r2SCAN-D4/SMD//B3LYP-D4 run on cleavage of the Ge–Ge bond in the Ge cluster model GeH2(GeH3)-GeH3 by aqueous HF2⁻, microsolvated with 1 extra H2O, 1 mol·L⁻¹ etchant, adduct-free direct route (remark: this method missed its lab check; a lower path may exist; with so few waters the barrier may be far off; ωB97M-V's barriers for Ge and SiGe are far above those from measured etch rates) finished: ΔG‡ at 25 °C (maximum rise in G from the reactants or any prior minimum) = 143.8 kJ/mol, log₁₀(k_TST/s⁻¹) per bond (25 °C, [etchant] = 1 M) = -12.4
G0W0@ωB97X-D3(BJ)//ωB97X-D3(BJ) run on gaseous GeCl2(CO), name: carbonyldichlorogermanium finished: ionization energy of occupied level 1, counted from the highest, degenerate levels grouped = 10.2 eV, ionization energy of occupied level 2, counted from the highest, degenerate levels grouped = 11.2 eV, ionization energy of occupied level 3, counted from the highest, degenerate levels grouped = 11.6 eV, ionization energy of occupied level 4, counted from the highest, degenerate levels grouped = 12.0 eV, ionization energy of occupied level 5, counted from the highest, degenerate levels grouped = 12.5 eV, ionization energy of occupied level 6, counted from the highest, degenerate levels grouped = 13.2 eV
r2SCAN+rVV10 on r2SCAN geometries run on S/Mo(110) at a coverage of 3.6 atoms/nm², recoil ejection of S from the surface, S knocked outward at 0° to the surface normal, no atom higher, 4 S-Mo bonds to the substrate, 0.84 nm² supercell at 0 K (remark: the same calculation in r2SCAN missed its lab check on differences between elements' cohesive energies) finished: energy to remove a neutral S atom to infinity without relaxation = 6.79 eV
r2SCAN with HSE06 band edges run on HfSiO4 (I41/amd), interstitial N (remark: a lower state may be missing; an unsure finite-size correction; the carriers may be the host's own; a charge may not be stable; the host's gap may be too narrow) finished: (+4/+3) charge transition level above the VBM = 0.45 eV, (+4/+3) charge transition level below the CBM = 6.80 eV
PBEsol ΔSCF on r2SCAN+rVV10 geometries run on Ta(110) (clean surface), surface Ta atom (bonded to 10 Ta, and to 2 C and 2 O of the adsorbate; level with the adsorbate-free surface's top heavy atom; one of 2 alike) beside the adsorbed product of the step W(CO)5* → W(CO)4* + CO* (earlier: W(CO)6 dissociates at its bond to CO), surface concentration Γ = 0.81 nm⁻² (remark: its lab check passed, but had no case like this; the product may have lower forms) finished: Ta 4f7/2 binding energy (referenced to the Fermi level, calibrated to one measured line) = 22.28 eV, XPS chemical shift of Ta 4f7/2 from the substrate component = 0.71 eV
r2SCAN run on La substituting for Mo in amorphous MoN, site-averaged (remark: not checked against measurements; a learned potential made the glass) finished: E_sub (vs. bulk La and bulk Mo) = -0.31 eV
PBEsol run on Q³ α-cristobalite SiO2(101) surface (4.9 SiOH nm⁻²), band of the Si-O stretch of O bonded to Ir and Si (mixed with the rock of CH2 bonded to two C; 2 modes per cell) at the reacting site after the step O-H* + Ir(EtCp)(cod) → O-Ir(cod)* + EtCpH (cod = 1,5-cyclooctadiene), supercell cross-section 1.6 nm² (remark: not checked against measurements; another conformer than in r2SCAN+rVV10; the product may have lower forms) finished: per-cell infrared absorption intensity for light polarized normal to the surface = 200 km/mol
r2SCAN run on amorphous Ga-Zn oxide (Ga:Zn = 1:1), O atom (bonded to 2 Ga and 1 Zn; 3.60 Å from the defect) at interstitial H (charge +1; as a hydroxyl; nearest metals Zn at 2.5 Å, Ga at 2.5 Å, Zn at 2.5 Å, Zn at 2.6 Å and Ga at 2.8 Å) (remark: not checked against measurements; a learned potential made the glass; includes a lasting rearrangement of the glass; without the cell's charged background, about 0.2 eV higher per unit of positive charge; with the core hole its sign may differ) finished: O 1s XPS binding energy shift (initial-state approximation) referenced to the mean of all O sites in the defect-free film = -0.48 eV, initial-state O 1s core-level shift (CLS) from the same atom's binding energy in the pristine structure = -0.01 eV
r2SCAN run on GaAlAs2:O (P-4m2, [O] = 3.4×10²⁰ cm⁻³, 1.56% of As sites), ordered alloy, periodic array of neutral dopants, at the undoped r2SCAN lattice, site symmetry mm2, no spin-orbit coupling (remark: not checked against measurements; another form is close in energy, and other methods may prefer it) finished: calculated average energy above E_V of the second-lowest majority-spin defect band in the gap = 1.43 eV, calculated lower edge of the second-lowest majority-spin in-gap impurity band relative to the valence band maximum = 1.32 eV, calculated second-lowest majority-spin in-gap impurity band, top above E_VBM = 1.62 eV, occupation fraction of the 2nd-lowest majority-spin gap-state band = 0.0 %, O projection of the second majority-spin impurity band up from the bottom of the gap = 4 %, fraction of the second-lowest majority-spin in-gap impurity band localized on the neighbors of O = 45 %
r2SCAN run on zirconium-doped GaAs (F-43m) with a dopant concentration of 6.9×10²⁰ atoms/cm³ (3.12% of the gallium replaced), neutral dopants arranged periodically, fixed undoped r2SCAN cell, without spin-orbit interaction (remark: not checked against measurements) finished: total magnetization per dopant atom = 1 Bohr magnetons, μ(Zr) = 0.51 Bohr magnetons, contribution of Zr's neighbours to the magnetic moment = -0.04 Bohr magnetons
HSE06 run on H at an interstitial site near the interface between (1-100)-oriented 4H-SiC and its SiO2 overlayer, 5.6 Å into the 4H-SiC from interface 2, bonded to 1 C at charge +1, bonded to 4 Si at charge -1 (remark: one site in one model; this method missed its lab check; includes rebonding) finished: ΔQ between the relaxed geometries of charge states +1 and -1 = 4.6 amu^½ Å
rev-vdW-DF2//r2SCAN+rVV10 run on 2×1-reconstructed Si0.5Ge0.5(100) surface, one F per dimer atom, etch step F(g) → F (on its neighbour Si), with none of the surface's bonds parted (the first reaction of F• near the Ge-Si back bond of (*Ge)(*Si)GeF2; once the site has reacted with 1 F2), near the site: one Si atom starts bonded to Si at 2.34, Si at 2.36, Si at 2.38, Ge at 2.40 Å, 1.22 nm² cell (remark: not checked against measurements; its electronic state is in doubt; one random arrangement of the alloy) finished: ΔE_rxn (separated reactants → product) = -3.48 eV